Within r2SCAN+rVV10, the etch step *NbBr + *Br → NbBr2(g) (the Nb is an adatom, and takes Br from the terrace) on Nb(110) with 3.3 Br/nm² on the terrace (surface area of 1.23 nm² per cell) is found to have a Nb-Br separation at the saddle point (bond formed in the reaction) of 3.58 Å, a Nb–Br separation at the saddle point (shortest of 3 bonds broken in the reaction) of 2.68 Å, a Nb–Br separation at the saddle point (longest of 3 bonds broken in the reaction) of 3.00 Å and a lower bound on the magnitude of the transition-state imaginary frequency of 39 cm-1.